First-principles data

Formula  Space group  Method  Compressional wave speed in the polycrystal [km s⁻¹]  S-wave velocity V_S of the polycrystalline aggregate [km s⁻¹]  θ_D from the elastic constants C_ij [K]
ordered Ba0.125Ca0.875F2  Fm-3m, #225  r²SCAN, from the elastic constants  6.20  3.31  452